Calculated properties

| Formula | Case | Theory | Remark | Charge state stable throughout the band gap of Al0.25Ga0.75N [e] |
|---|---|---|---|---|
| N vacancy with added O near the interface of Si3N4 on the polar faces of Al0.25Ga0.75N | interface 1: metal-face Al0.25Ga0.75N(0001)/Si3N4, 3.9 Å into Al0.25Ga0.75N | r²SCAN | one site in one model; shallow levels aren't counted | 1 |
| substitutional Ga on the Al site near the interface of Al2O3 on Al0.25Ga0.75N(0001) | 1.2 Å from the N-face Al0.25Ga0.75N (000-1) interface (interface 2) into the amorphous Al2O3, bonded to 1 N + 4 O | TASK | one site in one model; shallow levels aren't counted | 0.00 |